{"compound": "ordered Zn₀.₂₅Hg₀.₂₅Cd₀.₅Te", "space_group": "C2, no. 5", "method": "PET-OMat-S (machine-learned potential)", "mixing enthalpy with respect to I-42d ZnCdTe₂ and I-42d HgCdTe₂ [meV/atom]": 2.075}